DFT results

| Compound | Symmetry | Case | Method | Density of states within about 0.4 eV of the Fermi energy [states/eV per atom] |
|---|---|---|---|---|
| Y5ZrSb6 | C2/m, no. 12 | - | r2SCAN+D3(BJ)-ATM | 0.276 |
| SnGe6Si | Cm | neutral Ge vacancy (site 1 of 12), 32-atom cell | HISS | 0.103 |